Simulation summary

crystal  case  functional  remark  result
reaction Cu(Me-amd)* → Cu(CH3NC(CH3)NCH2)* + H* on Al-terminated θ-CuAl2(001) precovered with 6.8 CH3 per nm²  1.46 nm² cell, Me-amd: N,N'-dimethylacetamidinate  harmonic transition-state theory on r²SCAN+rVV10//rev-vdW-DF2  the same calculation in rev-vdW-DF2 missed its lab check on clean surfaces' barriers; the surface itself rearranges; the layer rearranges into a higher form than its reference, and a lower one may exist; may be too fast, as any rise to the separated fragments isn't counted  decadic logarithm of the forward rate coefficient in s⁻¹ at 200 °C -5.9; decadic logarithm of the forward rate coefficient in s⁻¹ at 300 °C -2.6; decadic logarithm of the forward rate coefficient in s⁻¹ at 400 °C -0.2; base-10 logarithm of the reaction probability per incident gas molecule at 300 °C, if not blocked by the layer 0.0
the reaction AlH(acac)* → AlH* + acac* on Al/Ru-terminated RuAl(110)  acac: acetylacetonate  harmonic transition-state theory on rev-vdW-DF2  this method missed its lab check on barriers; DFT didn't follow the whole path  decadic logarithm of the forward rate coefficient in s⁻¹ at 200 °C -3.8; decadic logarithm of the forward rate coefficient in s⁻¹ at 300 °C -1.2; decadic logarithm of the forward rate coefficient in s⁻¹ at 400 °C 0.7; lg(k_rev/s⁻¹) at 300 °C, site-normalised, unit coverages 7.6
reaction Ru(C6H6)(chd)* → Ru(C6H6)* + chd* on Ru(10-15) precovered with 5.9 CO per nm²  1.69 nm² cell, chd: 1,3-cyclohexadiene  harmonic transition-state theory on r²SCAN+rVV10//rev-vdW-DF2  the same calculation in rev-vdW-DF2 missed its lab check on clean surfaces' barriers; an adsorbate's ring lies on the surface, and has nearly left its metal; the barrier may be too high, as the path starts above the reactants' lowest state; DFT didn't follow the whole path; may be too fast, as any rise to the separated fragments isn't counted  decadic logarithm of the forward rate coefficient in s⁻¹ at 200 °C -3.9; decadic logarithm of the forward rate coefficient in s⁻¹ at 300 °C -0.9; decadic logarithm of the forward rate coefficient in s⁻¹ at 400 °C 1.2
reaction Ni(iPr-dad)2* → Ni(iPr-dad)* + iPr-dad* on Ni/Si-terminated NiSi(010) (axes b < a < c)  iPr-dad: 1,4-diisopropyl-1,4-diazabutadiene  harmonic transition-state theory on rev-vdW-DF2  this method missed its lab check on barriers; the surface itself rearranges; the barrier may be far too high, as the path may not begin at the reactant's lowest pose; the saddle is mainly another motion than the bond's breaking  decadic logarithm of the forward rate coefficient in s⁻¹ at 200 °C 6.8; decadic logarithm of the forward rate coefficient in s⁻¹ at 300 °C 8.0; decadic logarithm of the forward rate coefficient in s⁻¹ at 400 °C 8.8; lg(k_rev/s⁻¹) at 300 °C, site-normalised, unit coverages -15.9; log10 of the reactive sticking coefficient at 300 °C 0.0
conversion of the ring species cyclo[C(CH2CH3)(SiH2)CHCHCHCH]* to cyclo[C(CH2CH3)(SiH)CHCHCHCH]* with release of H* onto Co/Si-terminated CoSi2(110)  -  harmonic transition-state theory on RPBE//rev-vdW-DF2  no saddle was found on the path  decadic logarithm of the forward rate coefficient in s⁻¹ at 200 °C 12.0; decadic logarithm of the forward rate coefficient in s⁻¹ at 300 °C 12.3; decadic logarithm of the forward rate coefficient in s⁻¹ at 400 °C 12.6; lg(k_rev/s⁻¹) at 300 °C, site-normalised, unit coverages 12.8
*Si2Cl6 → *SiCl2SiCl3 + *Cl on Mo5Si3(110) (Si-terminated)  -  harmonic transition-state theory on r²SCAN+rVV10//rev-vdW-DF2  the same calculation in rev-vdW-DF2 missed its lab check on barriers  decadic logarithm of the forward rate coefficient in s⁻¹ at 200 °C 8.6; decadic logarithm of the forward rate coefficient in s⁻¹ at 300 °C 9.2; decadic logarithm of the forward rate coefficient in s⁻¹ at 400 °C 9.6; lg(k_rev/s⁻¹) at 300 °C, site-normalised, unit coverages -7.6; log10 of the reactive sticking coefficient at 300 °C -3.3
the reaction Mo(NH3)P(PF3)4* → Mo(NH3)(PF3)4* + P* on Mo/N-terminated β-Mo2N(001)  -  harmonic transition-state theory on RPBE//rev-vdW-DF2  -  decadic logarithm of the forward rate coefficient in s⁻¹ at 200 °C 3.2; decadic logarithm of the forward rate coefficient in s⁻¹ at 300 °C 4.9; decadic logarithm of the forward rate coefficient in s⁻¹ at 400 °C 6.0; lg(k_rev/s⁻¹) at 300 °C, site-normalised, unit coverages 6.4
the reaction MoF5* → MoF4* + F* on Mo(110) precovered with 7.1 CH3 per nm²  1.12 nm² cell  harmonic transition-state theory on optB88-vdW//rev-vdW-DF2  the same calculation in rev-vdW-DF2 missed its lab check on clean surfaces' barriers; the layer rearranges into a higher form than its reference, and a lower one may exist; the barrier may be too high, as the path starts above the reactants' lowest state; may be too fast, as any rise to the separated fragments isn't counted  decadic logarithm of the forward rate coefficient in s⁻¹ at 200 °C 7.6; decadic logarithm of the forward rate coefficient in s⁻¹ at 300 °C 8.5; decadic logarithm of the forward rate coefficient in s⁻¹ at 400 °C 9.2
CH2CHCH2* + O* -> CH2CHCH* + OH* on Ir (100)  -  harmonic transition-state theory on rev-vdW-DF2  this method missed its lab check on barriers  log10 of the forward rate constant in site⁻¹ s⁻¹ at 200 °C and unit coverages 4.8; log10 of the forward rate constant in site⁻¹ s⁻¹ at 300 °C and unit coverages 6.1; log10 of the forward rate constant in site⁻¹ s⁻¹ at 400 °C and unit coverages 7.1; lg(k_rev/s⁻¹) at 300 °C, site-normalised, unit coverages 2.6
surface reaction CH3CHOH_ads → CH2CHOH_ads + H_ads on single-crystal Pt(111)  -  harmonic transition-state theory on optB88-vdW//rev-vdW-DF2  the same calculation in rev-vdW-DF2 missed its lab check on barriers  decadic logarithm of the forward rate coefficient in s⁻¹ at 200 °C 4.6; decadic logarithm of the forward rate coefficient in s⁻¹ at 300 °C 6.0; decadic logarithm of the forward rate coefficient in s⁻¹ at 400 °C 7.0; lg(k_rev/s⁻¹) at 300 °C, site-normalised, unit coverages 5.0
the reaction AlHI2* → AlHI* + I* on Al-terminated Ni2Al3(10-11)  -  harmonic transition-state theory on optB88-vdW//rev-vdW-DF2  the same calculation in rev-vdW-DF2 missed its lab check on barriers  decadic logarithm of the forward rate coefficient in s⁻¹ at 200 °C 8.9; decadic logarithm of the forward rate coefficient in s⁻¹ at 300 °C 9.5; decadic logarithm of the forward rate coefficient in s⁻¹ at 400 °C 9.9; lg(k_rev/s⁻¹) at 300 °C, site-normalised, unit coverages 8.7; log10 of the reactive sticking coefficient at 300 °C 0.0
elementary step N2H4* → 2 NH2* on an Rh(211) slab with 1.7 EtCp/nm² precoverage  in-plane cell area 1.78 nm²  harmonic transition-state theory on r²SCAN+rVV10//rev-vdW-DF2  the same calculation in rev-vdW-DF2 missed its lab check on clean surfaces' barriers; the slab's lower magnetic state isn't used  decadic logarithm of the forward rate coefficient in s⁻¹ at 200 °C 10.0; decadic logarithm of the forward rate coefficient in s⁻¹ at 300 °C 10.6; decadic logarithm of the forward rate coefficient in s⁻¹ at 400 °C 11.1; lg(k_rev/s⁻¹) at 300 °C, site-normalised, unit coverages -11.2